First-principles data

WMoTe4 (Cm), at 4 GPa | GW (G₀W₀@PBE) | calculated E_g (direct): 1.116 eV